r2SCAN+rVV10 gives pyridine adsorbed on bare monoclinic ZrO2(001) (coverage 0.93 per nm², intact) (remark: the surface is metastable, as it has a lower form; a bond of the surface opens) a shortest N(adsorbate)-Zr(surface) bond length of 2.33 Å and a largest Δr(C–N) upon adsorption of 0.011 Å.